When the reaction Ti(CH3)2Cp2(g) + 2 SiHCl3(g) + 6 H2(g) → TiSi2(s) + 6 C2H4(g) + 6 HCl(g) is calculated with optB88-vdW//rev-vdW-DF2 (remark: this method missed its lab check, putting depositions too far uphill), the reaction energy (electronic) is 5.92 eV, the ΔG at 200 °C with each gas at 1 bar is 3.57 eV, the ΔG at 300 °C with each gas at 1 bar is 2.99 eV and the ΔG at 400 °C with each gas at 1 bar is 2.43 eV. We ran optB88-vdW//rev-vdW-DF2 on the reaction Ni(dmap)2(g) + 2 SiH(CH3)3(g) → Ni(s) + 2 Si(CH3)3(OCH(CH2N(CH3)2)(CH3))(g) + H2(g) (dmap: 1-dimethylamino-2-propoxide) (remark: this method missed its lab check, putting depositions too far uphill) and found that its reaction energy (electronic) is -2.32 eV, its ΔG at 200 °C with each gas at 1 bar is -2.46 eV, its ΔG at 300 °C with each gas at 1 bar is -2.49 eV and its ΔG at 400 °C with each gas at 1 bar is -2.52 eV.